Calculated properties

r²SCAN run on orthorhombic MnLa₂KO₅ (Immm), spins up-up-down finished: calculated energy band gap = 0.00 eV
PBEsol run on rhombohedral Al₃CuCo₃ (R3m), +3% uniaxial strain along [0001] (remark: doubtful) finished: magnetic moment per atom = 0.35 μB/atom